Computed values

Sc4CuO7 (C2/m) by r2SCAN+rVV10 => ΔHf -3.23 eV per atom
ZrNb2Pt (Ama2), P = 6 GPa by r2SCAN => distance from Zr to its farthest first-shell neighbor 3.216 angstrom, volume strain εV -2.910 %
YAgSe2 (C2/m) by PET-OMAD-S (machine-learned potential) => frequency of the lowest Γ-point optical mode (negative values denote imaginary frequencies) 53.35 cm^-1
rhombohedral perovskite KNbO3, ε_biax = -2% in the (10-10) plane by PBEsol => E_strain 7.951 meV atom⁻¹, half-trace of the in-plane stress tensor (compression negative) -5.492 GPa
Cr2Co5Ni (I4/mmm) by MEAM (force field) (remark: doubtful: it relaxed to a cell whose proportions differ from the given one's by over 8%) => atomic volume 11.1 Å³ per atom
CdAl2O4 (P2_1/m), +2% biaxial strain in (001), no Poisson relaxation by HSE06 => computed min. direct gap 4.126 eV
HfMoN2 (P-6m2), P = 12 GPa by PET-OMat-S (machine-learned potential) => atomic volume 10.7 Å³ per atom
Rh2Au (P-3m1) by r2SCAN => average DOS within approximately ±0.2 eV of the Fermi level 1.266 states/eV per atom, mean Fermi speed 3.723 10⁵ m/s
HfTiGe2O8 (I-4), ε_biax = +0.8% in the (001) plane by PBEsol => onset of the high-absorption region (α ≥ 10/μm) 2.738 eV, power reflection coefficient at 589 nm 19.76 %, n at 589 nm 2.601, k at 589 nm 0.000, n at 193 nm 2.117, k at 193 nm 1.307
C14 TiCr2 (P6_3/mmc), ε_biax = -0.75% in the (10-10) plane by PBEsol => average DOS within approximately ±0.4 eV of the Fermi level 0.742 states/eV per atom, E_strain 1.572 meV atom⁻¹, half-trace of the in-plane stress tensor (compression negative) -2.652 GPa
NaHSe (Ama2) by RPA@r2SCAN (remark: doubtful: it includes the strain energy of another functional's geometry) => relative energy vs. the P4/nmm polymorph -12.79 meV atom⁻¹
lonsdaleite-type Sn by PBEsol => average DOS within approximately ±0.2 eV of the Fermi level 0.052 states/eV per atom, GH 22.75 GPa, VRH-averaged elastic modulus E 57.89 GPa, elastic constant C11 75.73 GPa, elastic constant C12 29.75 GPa, elastic constant C13 20.48 GPa; vs experimental value: Sn (I41/amd): shear modulus = 18.4 GPa (cast); Sn (β, I41/amd): Young's modulus = 54 GPa